Calculated properties

| crystal | space group | system | theory | remark | result |
|---|---|---|---|---|---|
| Pd adatom on single-layer 1T-SnS2 | - | unreacted with the surface | DFT-PBEsol | the same calculation in r2SCAN+rVV10 missed its lab check | adsorption energy relative to the isolated gas-phase atom (positive = exothermic) 3.88 eV |
| the reactant complex of the gas-phase protolysis MoCp2Cl2 + N2H4 → Mo(NH2NH)Cp2Cl + HCl | - | singlet | PBE0-D3(BJ)//ωB97X-D3(BJ) | not checked against measurements | enthalpy change from the free reactants at 298 K -36.5 kJ mol⁻¹ |
| amorphous mixed oxide of indium, gallium and zinc in the atomic proportions 2:3:1 | - | Ga atom (bonded to 5 O; 2.55 Å from the defect) at interstitial H (charge -1; as a hydroxyl; nearest metals Ga at 2.6 Å, Ga at 2.6 Å, Ga at 2.8 Å, Ga at 3.4 Å and Zn at 3.4 Å) | HSE06 on r2SCAN geometries | such values missed their lab check; a learned potential made the glass; it may ionize in a larger cell; metals trap two of the electrons, and in HSE06 such forms are almost never as stable as charge +1 | C_Q (e²qQ/h) of ⁷¹Ga 8.3 MHz |
| conversion of the ring species cyclo[CH2CH2CH2CH2CH2]* to cyclo[CH2CH2CH2CH2CH]* with release of H* onto Ir(100) | - | - | harmonic transition-state theory on r2SCAN+rVV10//rev-vdW-DF2 | the same calculation in rev-vdW-DF2 missed its lab check on barriers | log₁₀ of the forward rate constant kf (s⁻¹) at 200 °C 10.1; log₁₀ of the forward rate constant kf (s⁻¹) at 300 °C 10.7; log₁₀ of the forward rate constant kf (s⁻¹) at 400 °C 11.0; log10(k_rev/s⁻¹) at 300 °C, per site at unit coverages 5.2; log10 of the reaction probability per incident gas molecule at 300 °C 0.0 |
| one Re atom on free-standing monolayer 1T-SnS2 with one S vacancy in the upper face | - | - | rev-vdW-DF2 on r2SCAN+rVV10 geometries | the same calculation in r2SCAN+rVV10 missed its lab check; a lower state that displaces an atom of the sheet isn't counted | depth of the deepest binding site below the free-atom energy (positive if bound) 6.15 eV; energy at the most stable site relative to an adatom on the pristine sheet -0.62 eV |
| elementary step SiH3CH3* → CH3* + SiH3* over the Si termination of CoSi2(111) in the presence of preadsorbed chlorine (9.9 atoms/nm²) | - | 1.12 nm² cell | harmonic transition-state theory on r2SCAN+rVV10//rev-vdW-DF2 | the same calculation in rev-vdW-DF2 missed its lab check on clean surfaces' barriers; the surface itself rearranges; the layer has a lower arrangement that the search missed; may include a further rebuilding of the surface; no saddle, and the path may rise further | log₁₀ of the forward rate constant kf (s⁻¹) at 200 °C -21.6; log₁₀ of the forward rate constant kf (s⁻¹) at 300 °C -15.2; log₁₀ of the forward rate constant kf (s⁻¹) at 400 °C -10.7 |
| hexagonal La2O3 | P-3m1 | Co on La's site, charge +1, spin 5/2, about C3v symmetry, nucleus: O with 1 Co at 1.79 Å and 3 La at 2.62 to 2.70 Å, 1.79 Å from the atom with the most spin, mean of 3 alike | DFT-HSE06 | - | atomic p spin population ρp (PAW sphere) 0.378 electrons |
| hydroxylated α-cristobalite SiO2(101) (single silanols, 4.9 OH/nm²) | - | gain peak (mostly the antisymmetric deformation of CH3 bonded to N) in the infrared difference spectrum (after less before, reacting groups only, field normal to the surface, 20 cm-1 line width) of the step O-HfCl3* + Me2NNH2 → O-HfCl2(NHNMe2)* + HCl (earlier: HfCl4 binds at O-H and loses Cl as HCl), 1.6 nm² cell | r2SCAN+rVV10 | such values missed their lab check in r2SCAN+rVV10; the product may have lower forms | harmonic normal-mode frequency 1492 1/cm |
| non-crystalline Ga-Zn oxide of metal composition Ga:Zn = 5:1 | - | O atom (bonded to 2 Ga and 1 Zn; 1.92 Å from the defect) at interstitial H (charge +1; as a hydroxyl; nearest metals Ga at 2.4 Å, Ga at 2.4 Å, Ga at 2.8 Å, Zn at 2.9 Å and Ga at 3.0 Å) | HSE06 on r2SCAN geometries | such values missed their lab check; a learned potential made the glass | electric quadrupole coupling constant C_Q of the O-17 nucleus 4.93 MHz |
| Ni(001)/Hf0.5Zr0.5O2(100)/Ni(001) heterostructure in short circuit with Hf0.5Zr0.5O2 in the P42/nmc phase | - | 8 cation planes thick, ordered alloy, clamped to the polar phase's lattice, pseudocubic indices, fourfold axis in the plane along the polar phase's long axis, fcc Ni strained to fit the film, abrupt single-domain model, planes counted from an interface, mean of both sides | r2SCAN+rVV10 | not checked against measurements | layer-averaged cation Bader charge (cation layer 1) 2.49 e; layer-averaged cation Bader charge (cation layer 2) 2.67 e; layer-averaged cation Bader charge (cation layer 3) 2.67 e; layer-averaged cation Bader charge (cation layer 4) 2.68 e |
| monoclinic Ga2O3 | - | Ag at the Ga position, charge 0, spin 1, on the Ga site with 6 O at a mean 2.00 Å, about Cs symmetry, nucleus: O with 2 Ga at 1.83 to 1.93 Å and 1 Ag at 2.11 Å, 2.11 Å from the atom with the most spin, mean of 2 alike | DFT-HSE06 | - | isotropic ¹⁷O hyperfine constant A_iso -34.4 MHz; anisotropic part b of the ¹⁷O hyperfine interaction (A∥ = a_iso + 2b) -19.6 MHz; ¹⁷O NQCC 6.12 MHz; asymmetry of the EFG tensor 0.35; spin density integrated over the atom's Voronoi cell 0.229 electrons; integrated s spin density inside the atomic PAW sphere 0.010 electrons |
| Ga1 P1 | - | P on the Ga site, charge +1, spin 1/2, about C3v symmetry, nucleus: P with 1 P at 2.25 Å and 3 Ga at 2.39 to 2.43 Å, 3.92 Å from the atom with the most spin, mean of 3 alike | DFT-HSE06 | the isotropic part lacks core polarization | ³¹P Fermi contact hyperfine constant 47.2 MHz; anisotropic part of the ³¹P hyperfine tensor, (A∥ − a_iso)/2 16.6 MHz |
| clean (10-10) surface of InN | - | neutral Zn atom on In's site, 1.61 nm² cell | r2SCAN+rVV10 | - | average length of the bonds to the host lattice formed by zinc in the topmost atomic plane 1.95 Å; mean Zn–host bond length d_avg at a site in the second atomic layer 2.02 Å; average bond distance ⟨r⟩ to the surrounding host atoms for Zn in the third atomic plane 2.06 Å; average Zn–host bond length in the fourth layer 2.05 Å; mean Zn-host bond distance (Zn in the 6th atomic layer) 2.06 Å |
| aqueous-phase hydrolysis of the Si-O linkage by water in the SiF3-OSiH3 cluster representing SiO2 | - | 4 further explicit waters, in pure water, associative path | LC-ωPBE-D3(BJ)/SMD//B3LYP-D4 | this method missed its lab check; the change with temperature is unreliable | common logarithm of the transition-state theory (TST) rate per bond per second in pure water at 80 °C 5.8; common logarithm of the transition-state theory (TST) rate per bond per second in pure water at 160 °C 5.6 |
| aqueous-phase scission of the germanium–oxygen bond in Ge(OH)-OGeOH (a molecular model for GeO) by HF | - | 3 further explicit waters, etchant at 1 mol/L, associative path | r2SCAN-D4/SMD//B3LYP-D4 | this method missed its lab check; the change with temperature is unreliable; rough, as its top isn't a saddle | log10 of the per-bond transition state theory rate in s⁻¹ at 80 °C in 1 M etchant 8.6 |
| O vacancy in the near-interface region of amorphous SiO2 on a single MoS2 layer | - | 6.1 Å into the amorphous SiO2 from interface 1, at a site bonded to 2 Si | r2SCAN+rVV10 | one site in one model; a metastable level in HSE06; the same calculation in HSE06 missed its lab check | thermodynamic charge transition level ε(+2/+1) relative to the valence band maximum of monolayer MoS2 0.19 eV |
| the reaction CH3OH* → CH3* + OH* on Si-terminated Mo5Si3(110) | - | - | optB88-vdW//rev-vdW-DF2 | not checked against measurements | reaction energy E_rxn, non-interacting separate adsorbates -1.45 eV |
| amorphous In-Zn oxide (In:Zn = 2:1) | - | Zn atom (bonded to 4 O; 3.79 Å from the defect) at an O vacancy holding one H (charge +1; as H on metal; the missing O was bonded to 2 In and 1 Zn; nearest metals Zn at 1.8 Å, In at 2.1 Å, In at 2.6 Å, In at 3.7 Å and Zn at 3.8 Å) | DFT-r2SCAN | such values missed their lab check; a learned potential made the glass; includes a lasting rearrangement of the glass | ⁶⁷Zn NMR quadrupolar coupling parameter C_Q 37.5 MHz; asymmetry ηQ of the quadrupole coupling tensor 0.78 |
| vitreous InGaZnO4 | - | reaction Zn-O + HBr → Zn-Br + H-O of one molecule with one Zn-O bond, at one 2.05 Å bond picked for a low transition state, with the attacked Zn bonded to 4 O, and the leaving O to 2 Ga and 2 Zn at angles of 99°, 113° and 126° to the bond, before the molecule comes | r2SCAN+rVV10 | a learned potential made the glass | Bader effective charge of the Zn being attacked 1.31 e; atoms-in-molecules (AIM) net charge of the leaving oxygen -1.29 e |
| amorphous mixed oxide of indium, gallium and zinc in the atomic proportions 1:3:6 | - | O atom (bonded to 4 Zn; 2.82 Å from the defect) at interstitial H (charge -1; as a hydroxyl; nearest metals Zn at 2.4 Å, Ga at 2.4 Å, Ga at 2.6 Å, Ga at 2.8 Å and Zn at 3.1 Å) | HSE06 on r2SCAN geometries | such values missed their lab check; a learned potential made the glass; metals trap two of the electrons, and in HSE06 such forms are almost never as stable as charge +1 | electric quadrupole coupling constant C_Q of the O-17 nucleus -1.85 MHz |
| molybdenite (MoS2) | P6_3/mmc, #194 | complex of O at the S position and Ti at the Mo position, 2H polytype, at the measured lattice, charge -2, Cs symmetry, local vibrational mode: the highest of 3 | DFT-r2SCAN | - | fractional contribution of the defect's oxygen atom to the kinetic energy of the mode 0.81; kinetic energy distribution (KED) fraction for one sulfur atom in the vicinity of the defect 0.04; kinetic energy fraction of the mode localized on a Ti neighbor at 2.02 Å from the defect O 0.04; kinetic energy fraction of the mode localized on a Mo neighbor at 2.05 Å from the defect O 0.04; kinetic energy fraction of the mode localized on a Mo neighbor at 2.06 Å from the defect O 0.04; angle of the mode eigenvector to the crystallographic c axis at the defect's oxygen atom 11 ° |
| Ge | - | Ru substitutional, at the measured lattice, charge -1, spin 1/2, about C3v symmetry, nucleus: Ge with 4 Ge at 2.44 to 2.45 Å, 6.1 Å from the atom with the most spin, mean of 3 alike | DFT-HSE06 | sensitive to the k-mesh; rough, as it's sensitive to the k-mesh; the isotropic part lacks core polarization | a_iso(⁷³Ge) -21.9 MHz; anisotropic ⁷³Ge hyperfine coupling constant b (A∥ = a + 2b) -0.56 MHz |
| Si3 Ti5 | P6_3/mcm, #193 | Y diffusion via vacancies, on Ti's site, paired with a vacancy of Ti, rich limits set by the pure elements or spontaneous vacancies, ignoring other compounds | PBEsol on r2SCAN geometries | the same calculation in r2SCAN missed its lab check; an upper bound; diffusion in real samples may be far faster | Ti-rich activation energy for diffusion via equilibrium vacancies 5.74 eV; Si-rich activation energy for diffusion via equilibrium vacancies 4.40 eV |
| P-4m2 GaAlAs2 doped with 1.4×10²¹ cm⁻³ Cd (12.5% of the Al sites) | - | ordered alloy, periodic array of neutral dopants, at the undoped r2SCAN lattice, no spin-orbit coupling | DFT-r2SCAN | not checked against measurements | Γ-valley offset from the conduction band edge in the undoped material 0.074 eV; doping-induced change in the conduction valley offset EΓ − Ec -0.030 eV; Γ→M conduction valley energy at fraction 0.94 relative to the conduction band edge (undoped host) 0.303 eV; Δ(E_valley − E_CBM) on doping for the conduction valley at fraction 0.94 from Γ toward M 0.054 eV |